Computed values

[DD-r2SCAN] baddeleyite-type hafnium oxide, O vacancy complexed with a substitutional Si impurity at the Hf site, on the O site with 3 Hf neighbours at a mean 2.08 Å, net spin 0 μB at charge 0 and 1 μB at charge -1 (remark: one vibration describes it poorly; the carrier changes its orbital on the way; such barriers missed their lab check, and real ones can be far lower): Marcus barrier for electron capture in charge state 0 = 0.01 eV